Simulation summary

r2SCAN meta-GGA predicts that NbRuNiAl [F-43m] has an atomic volume of 14.0 Å3/atom.
PET-MAD-S 1.6 (machine-learned potential) predicts that Hf4Zr2GaSb2 [Amm2] has a S-wave velocity of the polycrystalline material of 2.211 km s⁻¹ and a Debye characteristic temperature from elastic data of 264.5 K.
MACE-MPA-0+D3(BJ) (machine-learned potential) predicts that Bi4As4Se8Te3S [Pm] has a Hill-averaged shear modulus GH of 14.67 GPa, a Hill-averaged Young's modulus of 38.35 GPa, a maximum zone-centre vibrational frequency of the computational cell of 246.7 1/cm, a ΔH_mix relative to BiAsSe2Te (R-3m) and BiAsSe2S (R-3m) of 6.056 meV per atom and a νH of 0.307.
r2SCAN meta-GGA predicts that a neutral Ga-on-Zn antisite defect in ZnGa2O4 [Imma] (supercell size: 28 atoms) has a mean outward displacement of first-shell atoms from the defect site of -0.083 Å and a maximum atomic displacement in the host lattice of 0.096 Å.
PBEsol+DMFT gives Hf5Zr7Fe2Ni2 [C2] a largest screened d-shell local moment in the paramagnetic phase of 0.478 μB, a max. d-shell μ_inst of 1.767 μB and a mass enhancement factor of 1.192.
r²SCAN+D4 predicts that Sb4SeTe5 [P2/m] has a ΔHf of -0.16 eV/atom.
r2SCAN meta-GGA predicts that Ti5Se2S2 [C2/m] has a DOS near EF (about ±0.4 eV) of 0.714 states/eV per atom and a ΔH_mix relative to Ti5Se4 (I4/m) and Ti5S4 (I4/m) of -4.936 meV per atom.
DFT (PBEsol) predicts that a neutral Al-on-Ga antisite defect (next to 2 As and 2 P) in Ga4Al2P3As3 [Pm] (24 atoms per supercell, pure elements as reference) has a formation energy E_f of -0.29 eV.
rVV10 predicts that a sheet of Bi2Se2Te [R3m] (1 layer) (remark: doubtful) has a valence band maximum below the vacuum level of 5.59 eV.
BEEF-vdW gives a neutral vacant La site (next to 1 La, 12 Rh and 3 Sr) in SrLa3Rh8 [R3m] (supercell size: 36 atoms) a DOS near EF (about ±0.4 eV) of 0.913 states/eV per atom.
HSE06 hybrid DFT gives the (110) face of Cu2SnS2Se [Cmc21] (11.6 Å thick) a calculated band gap of 0.63 eV.
r2SCAN meta-GGA predicts that a neutral vacant Cu site in Cu2MnSiSe4 [I-42m] (supercell size: 32 atoms) has a net spin magnetization integrated over the cell of 19 μB and a largest local magnetic moment (spin contribution) of 4.411 μB.
PET-OMat-S (machine-learned potential) gives ordered Cd0.6Hg0.4S [Imm2] a bulk modulus B of 52 GPa.
r²SCAN+D3(BJ)-ATM gives the (10-10) face of ScV2B6 [P6/mmm] (18.1 Å thick) a DOS near EF (about ±0.2 eV) of 0.269 states/eV per atom.
DFT (PBEsol) gives Ti-site vanadium in CaTiGeO5 [C2/c] (1/4 substitution) a net spin magnetization integrated over the cell of 1 μB and a largest local magnetic moment (spin contribution) of 0.782 μB.
rVV10 predicts that a sheet of MgSn2O3 [Pmmn] (1 layer) has a CBM effective mass of 0.76 m_0.
DFT (PBEsol) predicts that Cd-site Al (site 1 of 3) in Cd3HgZn2S6 [P3m1] (1/12 substitution) has a substitution energy E_sub of -0.19 eV.
r2SCAN meta-GGA gives Al-site Au (site 1 of 2) in Al4Zr2C5 [R-3m] (1/12 substitution) a DOS near EF (about ±0.4 eV) of 0.187 states/eV per atom.
vdW-DF-C09 predicts that a neutral vacant Hf site (site 1 of 2) in Hf3Si [I4/mmm] (supercell size: 36 atoms) has a DOS near EF (about ±0.4 eV) of 0.840 states/eV per atom.
DFT-LDA gives the (010) surface of GeSi5 [P21/m] (7.7 Å film, hydrogen-capped) (remark: doubtful: it includes the strain energy of another functional's geometry) an excess energy per unit surface area vs. the bulk and free H2 molecules of 0.132 J/m2.
DFT (PBEsol) gives the (010) surface of Ta2Ti3C5 [Immm] (6.5 Å film) a DOS near EF (about ±0.2 eV) of 0.285 states/eV per atom.
DFT-LDA predicts that Ca5As4P4 [C2/m] (remark: without LO-TO splitting) has an ω_max(Γ) of 465 1/cm.
DD-RSH-CAM gives Si-site Pt in Ba3SiO5 [I4/mcm] (1/4 substitution) a calculated ε(lowest unoccupied) − ε(highest occupied) of 3.290 eV, a net spin magnetization integrated over the cell of 2 μB and a largest local magnetic moment (spin contribution) of 0.734 μB.
TM gives Cs2CuMnI2Cl4 [Fmmm] (remark: doubtful: it includes the strain energy of another functional's geometry) a ΔHf of -1.30 eV/atom.
DFT (PBEsol) predicts that a neutral vacant Sr site in SrB2MnO6 [R-3] (supercell size: 40 atoms) has a net spin magnetization integrated over the cell of 10 μB and a largest local magnetic moment (spin contribution) of 2.505 μB.
r2SCAN meta-GGA predicts that KRbTiBrCl5 [Imm2] (remark: doubtful: the cell and its end members may not have kept one structure) has a ΔH_mix relative to Rb2TiBrCl5 (I4mm) and K2TiBrCl5 (I4mm) of 0.964 meV per atom.
TM gives a sheet of CrSeI [P21/m] (1 layer) (remark: doubtful: it includes the strain energy of another functional's geometry) a ΔHf of -0.60 eV/atom.
r²SCAN-L gives La substituting for Sr in SrCa7 [Fm-3m] (1 in 4) (remark: doubtful: it includes the strain energy of another functional's geometry) a substitution energy E_sub of 0.21 eV.
HSE06 hybrid DFT predicts that a slab cut parallel to the (10-10) plane of RuZn2Si (approximately 10 Å thick, indexed in the ordered unit cell, with Fe on the outermost Ru sites) has a calculated band gap of 0.00 eV.
r2SCAN meta-GGA predicts that Nb6WC2N5 [P1] has a DOS near EF (about ±0.4 eV) of 0.298 states/eV per atom.
HSE06 hybrid DFT predicts that O-site S (site 1 of 4) in CsB2TaO6 [Pmn21] (1/24 substitution) has a calculated largest energy gap near the Fermi level of 3.891 eV and a calculated ε(lowest unoccupied) − ε(highest occupied) of 3.891 eV.
HSE06+D3(BJ) gives a sheet of Sc2Bi2Sb2Te9 [Cm] (2 layers) a valence band maximum below the vacuum level of 5.26 eV.